Ca5Sb2 (space group C2/c) by r²SCAN+rVV10 => Sb 5s PDOS per atom integrated over occupied states 1.8, antimony 5s band centre (filled states only, Fermi level at zero) -9.66 eV, Sb 5p PDOS per atom integrated over occupied states 4.9, antimony 5p band centre (filled states only, Fermi level at zero) -2.84 eV
ScZrIrAg (space group F-43m) by DFT (r2SCAN) => plasma energy 3.83 eV, rms electron group velocity at E<sub>F</sub> 3.69 ×10⁵ m/s, figure of merit ρ<sub>0λ</sub> 12.7 ×10⁻¹⁶ Ω m²